First-principles data

Crystal; Space group; Method; Remark; Enthalpy of mixing ΔH_mix from the P6/mmm end members LaC₈ and LaB₈ [meV atom⁻¹]
LaB₇C; P6̄m2; WC; doubtful: the cell and its end members may not have kept one structure; -72.11